DFT results

We ran r2SCAN on NaHf2N3 [P-3m1] and found that its average volume per atom is 12.6 Å³/atom. We ran r2SCAN on Ba₃Sr₃Ga₂N₆ [P6̄, #174] and found that its mass density is 5.03 g/cc, its formation energy ΔE_cp relative to the most competing phases is 30 meV atom⁻¹ and its atomisation energy per atom is 3.99 eV/atom. When CsBe6Si9P15 [C2/m] is calculated with HSE06, the theoretical band gap is 1.07 eV. We ran r2SCAN on natisite-type Li₂VSiO₅ and found that its net magnetization is 0.00 Bohr magnetons per atom. We ran r2SCAN+rVV10 on Ba₁₉Se₂₁ [P1̄, #2] and found that its modulus of rigidity (G) is 20 GPa and its tensile modulus is 51 GPa. We ran r2SCAN+rVV10 on WONF [Pnma] and found that its modulus of rigidity (G) is 46 GPa and its tensile modulus is 110 GPa. When MgHg₃S₄ [I4̄2m, #121] is calculated with r2SCAN+rVV10, the formation energy from the elements is -0.55 eV/atom. We ran PBEsol on CeThO₄ (100) [P4/mmm, #123] and found that its surface energy σ is 1.10 J/m^2. When As on Se's site in Se2S7 [P31] is calculated with the study of a defect (r2SCAN+rVV10, along one configuration coordinate), the acceptor-related photoluminescence bandwidth (room temperature) is 0.27 eV and the Huang–Rhys parameter S of the defect center is 7.0. When Nb4P2S21 [C2] is calculated with r2SCAN+rVV10, the mass density is 2.95 g/cc, the formation energy ΔE_cp relative to the most competing phases is 0 meV atom⁻¹ and the atomisation energy per atom is 4.32 eV/atom. We ran r2SCAN+rVV10 on CdSiTe₃ [R3̄, #148] and found that its average volume per atom is 30.4 Å³/atom. We ran r2SCAN on the (20-1) surface of monoclinic Y2O3 [C2/m] and found that its surface energy σ is 0.91 J/m^2. As measured, Y2O3 (monoclinic, C2/m) has a mean surface energy of 2.78 J/m² (surface enthalpy). We ran r2SCAN on Li24CuZn7P4 [P3m1] and found that its average volume per atom is 13.9 Å³/atom. When AgHfF₆ [C2/m, #12] is calculated with r2SCAN+rVV10, the mass density is 4.80 g/cc, the formation energy ΔE_cp relative to the most competing phases is 113 meV atom⁻¹ and the atomisation energy per atom is 4.86 eV/atom. When NbGe2 [P6222] is calculated with PBEsol, the mass density is 8.31 g/cc, the formation energy ΔE_cp relative to the most competing phases is -141 meV atom⁻¹ and the total density of states (TDOS) at E_F is 0.50 per eV per atom. Measurements on it find a density of 8.295 g/cm³ (CrSi2 type, X-ray density). We ran r2SCAN on Hf₂ZrO₆ [P4₂/mnm, #136] and found that its net magnetization is 0.00 Bohr magnetons per atom. We ran r2SCAN+rVV10 on Li₂Hf₃Te₇ (0001) [R3, #146] (remark: may be polar) and found that its surface energy σ is 0.35 J/m^2. When Nd₂Ni₂Sn (011) [Immm, #71] (no spin) is calculated with r2SCAN, the WF is 2.63 eV. When Si₂(CN₂)N₂ (110) [P4₂/m, #84] is calculated with r2SCAN, the surface energy σ is 0.81 J/m^2. We ran r2SCAN on In2GaN3 [Cm] and found that its formation energy from the elements is -0.26 eV/atom. We ran r2SCAN on BaZnSiO₄ [P6₃, #173] and found that its net magnetization is 0.00 Bohr magnetons per atom. When La₂Cu₂O₅ [Pbam, #55] is calculated with r2SCAN+U, the mass density is 7.17 g/cc and the formation energy ΔE_cp relative to the most competing phases is 18 meV atom⁻¹. We ran r2SCAN, against HSE06's band edges on interstitial Ru in Sr2CaWO6 [P21/c] and found that its donor energy level below the bottom of the conduction band is 1.38 eV and its distance of the deepest charge transition level from the closer band edge is 2.26 eV. We ran vdW-DF3-opt2 on Sn₃Ta₂S₄ [R3̄m, #166] and found that its mass density is 7.24 g/cc, its formation energy ΔE_cp relative to the most competing phases is 23 meV atom⁻¹ and its total density of states (TDOS) at E_F is 0.39 per eV per atom. When Ti4Al2Te [P4/nmm] is calculated with r2SCAN, the net magnetization is 0.00 Bohr magnetons per atom. We ran r2SCAN+U on K2NiF4-type Sr₂VO₄ and found that its formation energy from the elements is -3.01 eV/atom. When Ba₂HfZrO₆ [Fm3̄m, #225] is calculated with G0W0 from r2SCAN (with r2SCAN's spin-orbit coupling added), the smallest direct bandgap in single-shot GW (G₀W₀) with spin–orbit effects is 5.38 eV and the theoretical direct QP gap minus fundamental QP gap (G_0W_0, SOC included) is 0.00 eV. We ran r2SCAN on Ag₇MnTiV₇O₈F₃₂ [P1, #1] (remark: the magnetic order is undecided) and found that its site magnetic moment (max.) is 4.17 Bohr magnetons, its saturation magnetization is 0.08 T and its magnetic energy difference ΔE = E_other − E_FM (lowest-energy other order) is 0.0 meV per magnetic atom. When AsSe₂ [P2₁/c, #14] is calculated with DD-r2SCANH with spin-orbit coupling, the DD-r²SCANH E_g(min. direct) − E_g(fundamental) is 0.10 eV. When HfTaSe₄ (001) [P2/m, #10] is calculated with r2SCAN+rVV10, the WF is 5.27 eV. We ran RPBE on Mo₂CoB₂ (211) [Immm, #71] (remark: on (211), nearest to B and Mo) and found that its final-state energy E_FS for N₂ dissociation (adjacent fragments, RPBE) is -1.45 eV. We ran r2SCAN+rVV10 on Mg₃Be₄Te₇ [P2₁, #4] and found that its formation energy from the elements is -0.67 eV/atom.